DFT results

1. interstitial H in amorphous In-Ga-Zn oxide (In:Ga:Zn = 1:2:1), 171-atom sample no. 3, Fermi level at the conduction band minimum, against ½H2: DD-PBE0 (remark: a learned potential made the glass; the activation energy is too high, to judge by measurements) formation energy of the most stable site plus percolation barrier for migration, charge +1 1.07 eV
2. oxygen vacancy in amorphous In–Zn–O (In:Zn = 1:2), 156-atom supercell, sample 2, E<sub>F</sub> at the CBM, referenced to ½O<sub>2</sub>: HSE06 (relaxed in HSE06) (remark: a learned potential made the glass; not checked against measurements; corrected for the glass's own relaxation) formation energy of the most stable site plus percolation barrier for migration, charge +2 2.75 eV
3. O-site vacancy in the amorphous phase of InGaZnO<sub>4</sub>, 168-atom supercell, sample 4, E<sub>F</sub> at the CBM, referenced to ½O<sub>2</sub>: DFT-r2SCAN (remark: a learned potential made the glass; not checked against measurements) formation energy of the most stable site plus percolation barrier for migration, charge +2 3.60 eV
4. interstitial hydrogen in amorphous indium zinc oxide (In:Zn = 1:5), 150-atom supercell, sample 6, E<sub>F</sub> at the CBM, referenced to ½H<sub>2</sub>: DFT-r2SCAN (remark: a learned potential made the glass; the activation energy is too high, to judge by measurements) formation energy of the most stable site plus percolation barrier for migration, charge +1 -0.22 eV
5. H_i defect in amorphous In-Ga-Zn oxide, cation ratio In:Ga:Zn = 5:1:3, mean over samples, Fermi level at the conduction band minimum, against ½H<sub>2</sub>: DFT-HSE06 (remark: a learned potential made the glass; the activation energy is too high, to judge by measurements) formation energy of the most stable site plus percolation barrier for migration, charge +1 0.03 eV
6. interstitial H in amorphous In-Ga-Zn oxide (In:Ga:Zn = 2:1:2), mean over samples, Fermi level at the conduction band minimum, against ½H2: DD-PBE0 (remark: a learned potential made the glass; the activation energy is too high, to judge by measurements) formation energy of the most stable site plus percolation barrier for migration, charge +1 0.41 eV
7. O vacancy in amorphous In–Ga–Zn–O with a cation ratio In:Ga:Zn of 4:1:1, 174-atom supercell, sample 7, E<sub>F</sub> at the CBM, referenced to ½O<sub>2</sub>: DD-PBE0 (remark: a learned potential made the glass; not checked against measurements) formation energy of the most stable site plus percolation barrier for migration, charge +2 3.74 eV
8. interstitial hydrogen in amorphous Ga<sub>2</sub>O<sub>3</sub>, 180-atom supercell, sample 2, E<sub>F</sub> at the CBM, referenced to ½H<sub>2</sub>: DFT-r2SCAN (remark: a learned potential made the glass; the activation energy is too high, to judge by measurements) formation energy of the most stable site plus percolation barrier for migration, charge +1 0.94 eV
9. oxygen vacancy in amorphous Ga–Zn–O (Ga:Zn = 1:5), mean over samples, Fermi level at the conduction band minimum, against ½O<sub>2</sub>: DFT-HSE06 (remark: a learned potential made the glass; not checked against measurements) formation energy of the most stable site plus percolation barrier for migration, charge +2 4.34 eV
10. H_i defect in amorphous In-Ga-Zn oxide, cation ratio In:Ga:Zn = 10:1:1, 177-atom supercell, sample 2, E<sub>F</sub> at the CBM, referenced to ½H<sub>2</sub>: DFT-r2SCAN (remark: a learned potential made the glass; the activation energy is too high, to judge by measurements) formation energy of the most stable site plus percolation barrier for migration, charge +1 -0.19 eV
11. O vacancy in amorphous In–Ga–Zn–O with a cation ratio In:Ga:Zn of 5:1:6, 162-atom supercell, sample 5, E<sub>F</sub> at the CBM, referenced to ½O<sub>2</sub>: HISS (remark: a learned potential made the glass; not checked against measurements) formation energy of the most stable site plus percolation barrier for migration, charge +2 4.26 eV
12. interstitial H in amorphous In-Ga oxide (In:Ga = 1:1), mean over samples, Fermi level at the conduction band minimum, against ½H2: DFT-HSE06 (remark: a learned potential made the glass; the activation energy is too high, to judge by measurements) formation energy of the most stable site plus percolation barrier for migration, charge +1 0.36 eV